crystal	space group	method	remark	formation energy [eV per atom]
HgSnS2	P4/mmm	DFT (LDA)	-	-0.38
SrCaCu2O4	#123	LAK	doubtful: it includes the strain energy of another functional's geometry	-2.06
PbSi5C5Sn	#156	DFT (PBE)	doubtful: it includes the strain energy of another functional's geometry	-0.05
InBN2	#187	SCAN	doubtful: it includes the strain energy of another functional's geometry	1.11
MgCd3S2Se2	#8	PET-OMAD-S (machine-learned potential)	-	-0.76
BiCu2InO4	P2/m	MACE-MPA-0 (machine-learned potential)	-	-1.12
Mn3Pd5Sn2	#166	DFT (PBE)	-	-0.34
Sn2GeSi7	#160	PET-OMAD-S (machine-learned potential)	-	0.10